We ran optB88-vdW//rev-vdW-DF2 on the reaction CH2CNHCH2* → CH2CNHCH* + H* on Co/Si-terminated CoSi(100) (remark: the same calculation in rev-vdW-DF2 missed its lab check) and found that its forward activation barrier from the adsorbed reactant is 0.49 eV. We ran rev-vdW-DF2//r²SCAN+rVV10 on the reaction toluidine → C7H8N* + H* (by C-H scission, with the H going to the surface's N; toluidine = p-toluidine) on bare TiN(100) (1.16 nm² cell) (remark: not checked against measurements) and found that its E(adsorbed products) − E(separated reactants) is -0.19 eV. We ran HSE06 ΔSCF on r²SCAN+rVV10 geometries on a C atom (in a molecule with no bond to the surface; bonded to 2 H and 2 C; one of 2 alike) of intact adsorbed BuOH on low-cristobalite SiO2 (101) facet terminated by single silanols at 4.9/nm² (coverage 0.61 per nm²) (remark: not checked against measurements) and found that its core-level C 1s binding-energy shift (relative to C bonded to 2 H and 2 C in gaseous BuOH, 1.52 and 1.52 Å from its heavy neighbours) is -0.13 eV. When an O atom (neighbours Ga at 1.87 Å (which has 4 O), Ga at 2.01 Å (5 O), Zn at 2.06 Å (4 O), Zn at 2.08 Å (4 O)) in amorphous oxide with a metal composition of In:Ga:Zn = 1:1:4 (defect-free, quenched sample 2, 1 eV broadening, energy scale calibrated to ZnO's measured peak) is calculated with r²SCAN with half a core hole (remark: such values missed their lab check; a learned potential made the glass), the O K-edge absorption threshold (taken at a cross-section of 0.25 Mb) is 532.98 eV, the O K-edge XAS centroid (528–548 eV) is 538.89 eV and the O K-edge NEXAFS peak energy (sole peak) is 537.2 eV. We ran a collision-limit estimate on CCSD(T)//PBE0-D3(BJ) on the gas-phase reaction PMe2Br → PMe2 + Br (remark: not checked against measurements) and found that its log₁₀ of the upper-bound high-pressure-limit rate coefficient in s⁻¹ at 200 °C is -15.3, its log₁₀ of the upper-bound high-pressure-limit rate coefficient in s⁻¹ at 300 °C is -9.7 and its log₁₀ of the upper-bound high-pressure-limit rate coefficient in s⁻¹ at 400 °C is -5.8. We ran LAK on Cl_O in the TiN(001)–m-ZrO2(010)–TiN(001) capacitor stack (2.3 Å from the electrode's outer plane at interface 1, at a site bonded to 1 Ti + 2 Zr, 9.2×10¹³ per cm²) (remark: one site in one model; includes another atom's leaving its site; not checked against measurements) and found that its formation energy with EF at the electrode Fermi level, relative to Cl2 and O2 molecules is 4.58 eV. When a vacancy on Ga's site in zincblende AsGa (charge -3, no free-carrier scattering, 1e20 defects/cm³) is calculated with PBEsol (partly with r²SCAN force constants) + T-matrix and Boltzmann transport (remark: the same calculation in r2SCAN missed its lab check on dopants that give free carriers; the defect's scattering is probably a little low; the change in the bonds probably reaches beyond the atoms calculated; from a small supercell, whose images affect the defect strongly; a lower structure may have been missed; this charge state may not be the stable one), the mean phonon relaxation rate due to defect scattering at 0.5 THz is 0.20 ns⁻¹, the mean phonon relaxation rate due to defect scattering at 1 THz is 4.4 ns⁻¹, the mean phonon relaxation rate due to defect scattering at 1.5 THz is 41 ns⁻¹, the mean phonon relaxation rate due to defect scattering at 2 THz is 65 ns⁻¹, the mean phonon relaxation rate due to defect scattering at 3 THz is 78 ns⁻¹ and the mean phonon relaxation rate due to defect scattering at 4 THz is 140 ns⁻¹. We ran DD-RSH-CAM on a Ti-for-Ga substitution in monoclinic Ga2O3 (on the 4i site with 6 O neighbours at a mean 2.00 Å) and found that its distance between Ti and its nearest neighbor O in the +1 charge state is 1.86 angstrom, its distance of the Ti atom from the lattice site, charge +1 is 0.05 angstrom, its distance between Ti and its nearest neighbor O in the 0 charge state is 1.96 angstrom and its distance of the Ti atom from the lattice site, charge 0 is 0.02 angstrom.